Simulation summary

Ba3CaSe4 (No. 123), under uniaxial strain of -4.5% in the [110] direction | r2SCAN (remark: without LO-TO splitting) | highest zone-center phonon 186 cm⁻¹
Mg2Cd4TeSSe4 (C2/m) | PBEsol (remark: without LO-TO splitting) | highest zone-center phonon 241 cm⁻¹